{"compound": "AlB₃N₂P₂", "space_group": "R3m", "system": "external pressure of 9 GPa", "method": "PET-OMat-S (machine-learned potential)", "average volume per atom [A^3/atom]": 10}
{"compound": "PbO", "system": "sheet, at the lattice parameters of SnO", "method": "r²SCAN", "remark": "doubtful: two programs disagree under PBEsol", "hole effective mass (harmonic mean over directions) [m_e]": 2.256}
{"compound": "MnFeNi₆", "space_group": "Fm3̄m", "system": "-0.75% equibiaxial strain in (001)", "method": "PBEsol", "magnetization M [Bohr magnetons per atom]": 1.2}
{"compound": "Sr2GdRuO6", "space_group": "P21/c", "method": "PBE+U", "formation enthalpy [eV/atom]": -2.8}
{"compound": "ordered Ba₀.₅Sr₀.₅TiO₃", "space_group": "P4/mmm", "system": "at the lattice parameters of BaSrHf₂O₆", "method": "r²SCAN", "remark": "doubtful", "electron effective mass [m_e]": 0.71}
{"compound": "α-WO₃", "space_group": "P4/nmm", "method": "r²SCAN", "G_H [GPa]": 99.76, "Young's modulus (Voigt–Reuss–Hill average) [GPa]": 251.9, "total-energy difference E − E_P4̄21m [meV atom⁻¹]": 4.12, "Poisson's ratio (Hill)": 0.262, "aggregate compressional wave velocity V_P [km s⁻¹]": 6.714}
{"compound": "ScAlBi₂", "space_group": "R3m", "method": "HSE06", "calculated energy band gap [eV]": 0.8}
{"compound": "ordered Cd₀.₅Zn₀.₅SnO₃", "space_group": "R3", "system": "-0.8% equibiaxial strain in (0001)", "method": "PBE", "hole effective mass (harmonic mean over directions) [m_e]": 2.603, "elastic strain energy [meV atom⁻¹]": 1.677, "direction-averaged in-plane stress σ_ip (positive for tension) [GPa]": -2.462}
{"compound": "Pt₂Al₃", "space_group": "P3̄m1", "system": "-0.8% equibiaxial strain in (0001)", "method": "PBE", "average DOS within approximately ±0.2 eV of the Fermi level [states/eV per atom]": 0.170}
{"compound": "ordered Mg₀.₇₅Zn₀.₂₅O", "space_group": "Pm3̄m", "system": "external pressure of 10 GPa", "method": "PBEsol", "average volume per atom [A^3/atom]": 9}
{"compound": "NdGaO₃", "space_group": "Pm3̄m", "method": "PBE", "lattice parameter a [Å]": 3.878, "ρ [g/cc]": 7.457, "avg. NN distance r_NN [Å]": 2.100, "measured": "NdGaO3 (perovskite, Pnma): density = 7.561 g/cm³ (from unit-cell volume)"}
{"compound": "fluorite-type Al₂Cu", "space_group": "Fm3̄m", "system": "-3% biaxial (001) strain at constant perpendicular cell length", "method": "LDA", "lowest zone-center optical phonon frequency (negative if imaginary) [cm⁻¹]": 299.9}
{"compound": "BiSbTe3", "space_group": "R3m", "method": "revPBE+D3(BJ)", "ΔE relative to the R3̄m ordered structure (0% unlike pairs) [meV atom⁻¹]": 0.418}
{"compound": "Ge₂As₂Te₅", "space_group": "P3̄m1", "system": "-3% biaxial (0001) strain at constant perpendicular cell length", "method": "LDA", "elastic strain energy [meV atom⁻¹]": 21.42, "direction-averaged in-plane stress σ_ip (positive for tension) [GPa]": -4.002}
{"compound": "CdSSe₄", "space_group": "Pmn2₁", "system": "uniaxial strain ε = +0.8% along [100]", "method": "r2SCAN+D3(BJ)", "average volume per atom [A^3/atom]": 32}
{"compound": "Ag", "space_group": "Fm3̄m", "method": "PBEsol", "C44 [GPa]": 54.33, "measured": "C44 = 46.1 GPa (A1, single crystal, 298 K, adiabatic)"}